Simulation summary

Calculations on ZnSiN₂ (zinc silicon nitride) (Pmc2₁, #26) with HSE06 (remark: without LO-TO splitting) yield a highest optical phonon frequency at Γ of 941 cm⁻¹.